DFT results

Formula & Symmetry & System & Method & Atomic volume [Å3/atom] \\
\hline
TlYSe2 & P6_3/mmc & biaxial ε∥ = -1%, (0001) plane & DFT (PBEsol) & 27 \\